At the DFT (LDA) level, Hf3Te2 (space group I4/mmm, tetragonal) shows an electronic density of states near the Fermi level (within about 0.2 eV) of 0.534 states/eV per atom.

At the AM05 level, CrAs2 (space group C2/m, monoclinic) (uniaxially strained by +4.5% along [001]) shows an electronic density of states near the Fermi level (within about 0.2 eV) of 0.364 states/eV per atom, an elastic strain energy of 20.86 meV/atom and a longitudinal stress in uniaxial tension (+) or compression (−) of 10.01 GPa.